CNV2 (P4/mmm), -1.6% biaxial strain in the (110) plane by PBE → average volume per atom 8.6 Å³ per atom
ScMn2OsB4 (scandium manganese osmium boride) (Cmcm) by PBE → average volume per atom 9.8 Å³ per atom
LiAu2 intermetallic (P-3m1), +2.4% biaxial strain in the (0001) plane by SevenNet-l3i5 (machine-learned potential) → total energy per atom referenced to zero strain 12.60 meV/atom, average in-plane normal stress (+ tensile, − compressive) 4.578 GPa
Pb2SnS3 (lead tin sulfide) (Immm) by PET-MAD-S 1.6 (machine-learned potential) (remark: without LO-TO splitting) → maximum zone-center phonon frequency (no LO-TO splitting) 207 1/cm
BaPbO3 (barium metaplumbate) (Imma), -0.5% uniaxial strain along [100] by GLLB-SC → m_e* 0.40 m_0
L10 GaTi (P4/mmm) by rSCAN → average volume per atom 15.4 Å³ per atom
wurtzite-derived zinc silicon nitride by r²SCAN → average volume per atom 10.3 Å³ per atom
K2PtF6 (potassium hexafluoroplatinate(IV)) (P-3m1) by r²SCAN (remark: doubtful) → m_e* 3.08 m_0
Si (Pm-3m) by PW91 (remark: doubtful) → electronic density of states near the Fermi level (within about 0.4 eV) 0.448 states/eV per atom
Fe5Co3Pt2 intermetallic (P4/mmm), -3% biaxial strain in the (001) plane by PW91 → net spin moment 1.94 Bohr magnetons per atom
Sr2BN2I (R-3m) by PBE → lowest zone-center optical phonon frequency (negative if imaginary) 51.09 1/cm
ZrPtS4 (zirconium platinum sulfide) (P2/m) by r2SCAN+D3(BJ) → average volume per atom 20.6 Å³ per atom